| compound | case | theory | remark | square root of the second central moment of the full EPR spectrum due to In, Ga and H hyperfine interactions [mT] | root-mean-square width of the entire electron spin resonance spectrum arising from indium, gallium and hydrogen hyperfine interactions (neglecting the nucleus that broadens it most) [mT] | participation ratio P of the spin distribution (~170-atom cell, whole cell = 1) |
|---|---|---|---|---|---|---|
| InGaZnO4 (amorphous, low density, 4.75 g/cm³) | O vacancy (charge +1; the missing O was bonded to 2 In and 1 Ga; nearest metals In at 1.8 Å, Ga at 2.0 Å, Zn at 3.0 Å, In at 3.1 Å and Ga at 3.4 Å) | LAK on r2SCAN geometries | not checked against measurements; a learned potential made the glass; this form is never the stable one in HSE06 | 183.7 | 29.3 | 0.050 |